Computed values

ZrRhAs in F-43m by DFT-PBEsol → computed band gap 1.3 eV